Simulation summary

a Si vacancy near the interface of SiO2 on Si(111), 1.9 Å into the Si from interface 1, at a site bonded to 4 Si by HSE06 (remark: one site in one model; a nearby site is lower; a lower state of another sort isn't counted; this method missed its lab check) => optical (vertical) transition level ε_opt(+1→0) above the valence band edge of Si 0.57 eV, lattice relaxation energy following the vertical +1 → 0 transition 0.40 eV, ΔQ = (Σ m_i ΔR_i²)^½ between charge states +1 and 0 5.9 amu^½ Å